DFT results

- L12 NbRu3, palladium on the ruthenium site (Pd_Ru), site fraction 1/24: HSE mean density of states in a window of roughly ±0.4 eV centred on EF 0.800 states/eV per atom
- Y2CF2(11-20) in P-3m1, #164, 5.4 Å thin film: r²SCAN+D3(BJ) E_surf 1.9 J/m2
- Hf2TiN3 in P21/m, #11, zirconium on the hafnium site (Zr_Hf) (site 1 of 2), dopant: Zr, 25%: HSE mean density of states in a window of roughly ±0.4 eV centred on EF 0.290 states/eV per atom
- SrNi2In2 in C2/m, #12: r²SCAN V/N 21 Å³/atom
- rhombohedral Ba2BiTaO6, molybdenum on the bismuth site (Mo_Bi), site fraction 1/4: BLYP total spin magnetic moment of the cell 3 μ_B, largest single-site spin moment (m_max) 2.216 μ_B
- K2LiGaF6 in Fm-3m, Zn substituting for Ga, 1 in 4: LDA theoretical largest energy gap near the Fermi level 6.109 eV, theoretical HOMO-LUMO gap 0.000 eV
- ordered Ga0.5Al0.5As0.5Sb0.5(010) in Cm, #8, 8.0 Å thin film: PET-MAD-S 1.6 (machine-learned potential) E_surf 0.4 J/m2
- Mn5ZnGa2 in I4/mmm, #139: HSE12 theoretical bandgap 0.0 eV
- Ca3MgS4 in Cmmm, #65: GGA-PBEsol Hill-averaged shear modulus GH 42.39 GPa, modulus of elasticity (Hill average) 104.5 GPa, Poisson's ratio (Voigt–Reuss–Hill average) 0.232, vL (polycrystal) 6.740 km/s, polycrystalline transverse sound velocity 3.981 km/s, Debye temperature from elastic constants 474.7 K
- Y2ScAg3S6 in P31m, #157: r²SCAN formation enthalpy -1.5 eV/atom
- MgInAlO4 in Cm, #8, neutral oxygen vacancy (V_O) (next to 1 Al, 1 In and 2 Mg), 28 atoms per supercell, pure elements as reference: GGA-PBEsol ΔEf 4.6 eV
- VMoN2 in P-6m2, #187, antimony on the vanadium site (Sb_V), site fraction 1/9: BEEF-vdW mean density of states in a window of roughly ±0.4 eV centred on EF 0.493 states/eV per atom
- SeO2 in Pmc21, #26, lead on the selenium site (Pb_Se) (site 2 of 2), dopant: Pb, 25%: GW (G0W0@r²SCAN) theoretical largest energy gap near the Fermi level 1.824 eV, theoretical HOMO-LUMO gap 1.824 eV
- Au2CuSn3 in P6322, #182: GGA-PBEsol frequency of the lowest Γ-point optical mode (negative values denote imaginary frequencies) 31.05 cm^-1
- CoAg3Cu2(100) in C2/m, #12, 8.2 Å thin film: GGA-PBEsol mean density of states in a window of roughly ±0.2 eV centred on EF 0.830 states/eV per atom, spin polarization near the Fermi level -58.32 %, largest single-site spin moment (m_max) 1.457 μ_B
- ZnSb2(001) in P21/c, #14, 8.6 Å thin film: BEEF-vdW (remark: doubtful: it includes the strain energy of another functional's geometry) E_surf 0.4 J/m2